[PBEsol] CsCrS2 [R-3m], (11-20) surface, 3.7 Å film: total magnetic moment per atom = 0.75 μ_B/atom
[PBE] MnIn2O4 [Fd-3m] (remark: not the ground state): total magnetic moment per atom = 0.71 μ_B/atom
[LDA] awaruite (Ni3Fe): total magnetic moment per atom = 1.19 μ_B/atom; vs observed: saturation moment per atom 1.22 μB (single crystal, 300 K, atomically ordered, volume magnetization)
[PBE] FeCo3 [P4/mmm], (110) facet, 5.3 Å film: total magnetic moment per atom = 2.04 μ_B/atom